r2SCAN+rVV10 gives Cl₄GaI₃Tc (space group No. 11) a magnetization M of 0.0 μ_B/atom.

DFT-r2SCAN gives N₂SU₂ (space group No. 164) a magnetization M of 0.0 μ_B/atom.

r2SCAN+rVV10 gives B₂Ca₂CoFe (space group No. 115) (remark: the magnetic order is undecided) a magnetization M of 0.0 μ_B/atom.

rev-vdW-DF2 gives InSeTeTl (space group No. 46) a magnetization M of 0.0 μ_B/atom.

DFT-r2SCAN gives BBeH₅ (space group No. 24) a magnetization M of 0.0 μ_B/atom.

r2SCAN+rVV10 gives F₃HgRb (space group No. 12) a magnetization M of 0.0 μ_B/atom.

DFT-PBE gives La₃S₄U (space group No. 65) a magnetization M of 0.0 μ_B/atom.

DFT-r2SCAN predicts that BeLu₂O₄ (space group No. 36) has a magnetization M of 0.0 μ_B/atom.

DFT-r2SCAN predicts that Li₇Rh (space group No. 11) has a magnetization M of 0.0 μ_B/atom.

DFT-r2SCAN predicts that Ga₃Si₃Sr (space group No. 223) has a magnetization M of 0.0 μ_B/atom.

r2SCAN+rVV10 predicts that BiCaNaO₃ (space group No. 144) has a magnetization M of 0.0 μ_B/atom.

r2SCAN+U+rVV10 predicts that KMnWBr6 (space group Cm) has a magnetization M of 0.0 μ_B/atom.

r2SCAN+rVV10 predicts that CsLuO₃Zn (space group No. 63) has a magnetization M of 0.0 μ_B/atom.

DFT-PBE predicts that B₄Ni₃RuTm (space group No. 31) (remark: 4f moments left out) has a magnetization M of 0.0 μ_B/atom.

DFT-r2SCAN predicts that CoOs₃Ta₃V (space group No. 166) has a magnetization M of 0.0 μ_B/atom.

DFT-PBE predicts that Li3AuS2 (space group Ibam) has a magnetization M of 0.0 μ_B/atom.

DFT-r2SCAN gives Ca₃Mn₄O₈ (space group No. 166) a magnetization M of 0.0 μ_B/atom.

DFT-r2SCAN predicts that Au₂K₄O (space group No. 139) has a magnetization M of 0.0 μ_B/atom.

DFT-r2SCAN predicts that Sb3O4Cl (space group P2/c) has a magnetization M of 0.0 μ_B/atom.

r2SCAN+D4 gives P₂Se₆Zn₂ (space group No. 148) a magnetization M of 0.0 μ_B/atom.

DFT-r2SCAN gives O₄WZn (space group No. 13) a magnetization M of 0.0 μ_B/atom.

DFT-r2SCAN gives Fe₃InTe₃ (space group No. 12) a magnetization M of 0.0 μ_B/atom.

DFT-r2SCAN predicts that Ni₂Ta (space group No. 139) has a magnetization M of 0.0 μ_B/atom.

r2SCAN+rVV10 predicts that InScTe₂ (space group No. 166) has a magnetization M of 0.0 μ_B/atom.

DFT-r2SCAN predicts that Al₂MgP₄Si (space group No. 36) has a magnetization M of 0.0 μ_B/atom.

DFT-r2SCAN gives Na3Mn3BiP2 (space group C2/m) a magnetization M of 0.0 μ_B/atom.

DFT-r2SCAN predicts that C₆Mn₂N₆Pt₃ (space group No. 12) has a magnetization M of 0.0 μ_B/atom.

r2SCAN+U gives Cr₂F₇K (space group No. 74) a magnetization M of 0.0 μ_B/atom.

r2SCAN+U predicts that FeMnO₈Re₂ (space group No. 2) has a magnetization M of 0.6 μ_B/atom.

DFT-r2SCAN gives LuO₄P (space group No. 125) a magnetization M of 0.0 μ_B/atom.

r2SCANh predicts that NaO₆PrTc₂ (space group No. 31) (remark: 4f moments left out) has a magnetization M of 0.0 μ_B/atom.

r2SCAN+U predicts that Nb₂NiO₆ (space group No. 162) has a magnetization M of 0.0 μ_B/atom.